- methylated a-SiO$_2$ representing SiOCH, with surface densities of 2.8 nm⁻² for Si-CH$_3$ and 1.4 nm⁻² for OH, trimethylaluminium adsorbed, cell footprint 1.45 nm², gas pressure set to 10 Pa: transition-state theory on optB88-vdW//r2SCAN+rVV10 (remark: not checked against measurements; one patch of a glass that a learned potential made; the slab may have a lower form) log10(equilibrium coverage) of the molecularly adsorbed species at 250 °C, as a fraction of sites and with reactions neglected -4.7
- amorphous HfO2 with 6.7 OH per nm², H2O adsorbed on a full inhibitor layer of butanethiol (bound by BuSH + OH* → C4H9S* + H2O; 3.3 per nm²), 1.19 nm² cell, gas at 10 Pa: transition-state theory on ωB97M-V//r2SCAN+rVV10 (remark: r2SCAN+rVV10 missed its lab check on layers' densities and losses; one patch of a glass that a learned potential made) log10(equilibrium coverage) of the molecularly adsorbed species at 250 °C, as a fraction of sites and with reactions neglected -5.9
- amorphous Al2O3 with 7.2 OH per nm², H2 adsorbed on a full inhibitor layer of acetic acid (bound by AcOH + OH* → C2H3O2* + H2O; 5.4 per nm²), 1.11 nm² cell, gas at 10 Pa: transition-state theory on ωB97M-V//r2SCAN+rVV10 (remark: r2SCAN+rVV10 missed its lab check on layers' densities and losses; one patch of a glass that a learned potential made; the reference surface relaxed to a lower form; the slab has a lower form) log10(equilibrium coverage) of the molecularly adsorbed species at 250 °C, as a fraction of sites and with reactions neglected -7.6
- a-Si$_3$N$_4$ surface bearing 4.3 NH$_2$ groups and 4.3 NH groups per nm², tricarbonyl(1,3-cyclohexadiene)ruthenium adsorbed on a full inhibitor layer of butanal (bound by butanal → C4H8O*; 0.9 per nm²), cell footprint 1.16 nm², gas pressure set to 10 Pa: transition-state theory on ωB97M-V//r2SCAN+rVV10 (remark: not checked against measurements; one patch of a glass that a learned potential made; the slab has a lower form; with estimated vibrations) log10(equilibrium coverage) of the molecularly adsorbed species at 250 °C, as a fraction of sites and with reactions neglected -6.5
- bare TiN(100), bis(ethylcyclopentadienyl)ruthenium adsorbed on a full inhibitor layer of thiophene (bound by thiophene → C4H3S* + ½ H2; 3.9 per nm²), less one molecule per cell,, 1.78 nm² cell, gas at 10 Pa: transition-state theory on optB88-vdW//r2SCAN+rVV10 (remark: not checked against measurements; with estimated vibrations) log10(equilibrium coverage) of the molecularly adsorbed species at 250 °C, as a fraction of sites and with reactions neglected -2.3
- Cu (111), bare, chlorotrimethylsilane adsorbed, cell footprint 0.88 nm², gas pressure set to 10 Pa: transition-state theory on r2SCAN+rVV10 log10(equilibrium coverage) of the molecularly adsorbed species at 250 °C, as a fraction of sites and with reactions neglected -6.6
- W (110), bare, hexamethyldisilazane adsorbed, cell footprint 1.13 nm², gas pressure set to 10 Pa: transition-state theory on r2SCAN+rVV10 log10(equilibrium coverage) of the molecularly adsorbed species at 250 °C, as a fraction of sites and with reactions neglected -5.6
- Ru (0001), bare, bis(diethylamino)silane adsorbed on a full inhibitor layer of aniline (bound by aniline → C6H6N* + ½ H2; 1.9 per nm²), cell footprint 1.57 nm², gas pressure set to 10 Pa: transition-state theory on r2SCAN+rVV10 (remark: not checked against measurements; with estimated vibrations) log10(equilibrium coverage) of the molecularly adsorbed species at 250 °C, as a fraction of sites and with reactions neglected 0.0